DFT results

Mg2Zn3S4O (space group C2) was studied in PBEsol, where its aggregate compressional wave velocity VP equals 5.731 km s⁻¹, its polycrystalline shear wave velocity equals 2.828 km s⁻¹ and its elastic Debye temperature θD equals 358.6 K.

Within r2SCAN, InMg2SrGe (space group I4mm) is found to have an electronic density of states near the Fermi level (within about 0.2 eV) of 0.243 states/eV per atom.

Within vdW-DF2, CoCuInBi (space group Pmc21) (remark: doubtful: it includes the strain energy of another functional's geometry) is found to have an enthalpy of formation of 0.55 eV/atom.

Within r²SCAN+rVV10, a (1 0 0)-oriented surface of YLa2Mg (space group I-4m2) (thickness t = 4.9 Å) (remark: doubtful: it includes the strain energy of another functional's geometry) is found to have a specific surface energy of 0.86 J m⁻².

CdKFBr2 (space group P21/m) was studied in r2SCAN, where its average volume per atom equals 28.6 Å3/atom.

Within HSE06, Ga2Ti6O (space group Fm-3m) is found to have a theoretical largest energy gap near the Fermi level of 0.322 eV and a theoretical E_gap (HOMO-LUMO) of 0.322 eV.

Within PBEsol, the (010) surface of PbFe2SnO6 (space group Pmn21) (11.0 Å film) (remark: not the ground state) is found to have an electronic density of states near the Fermi level (within about 0.2 eV) of 0.527 states/eV per atom, a near-EF spin polarization of -63.07 % and a largest atomic spin magnetic moment of 2.954 μB.

A neutral C interstitial (C_{i}) in HfAs (space group R3m) (28 atoms per supercell) was studied in optB88-vdW, where its electronic density of states near the Fermi level (within about 0.4 eV) equals 0.298 states/eV per atom.